Simulation summary

| Formula | Case | Theory | Remark | in-plane surface stress τ in the direction of the 5.21 Å cell vector (positive in tension) [N/m] | Surface stress ⊥ 5.21 Å cell edge (+ tensile, − compressive) [N/m] | abs. shear surface stress (along the 5.21 Å cell axis) [N/m] |
|---|---|---|---|---|---|---|
| isolated slab with 2 metal-atom layers built from bulk P21/c Hf0.5Zr0.5O2 in the (100) orientation | Hf and Zr in alternate planes, bare | r2SCAN+rVV10 | not checked against measurements | 0.05 | -1.10 | 0.01 |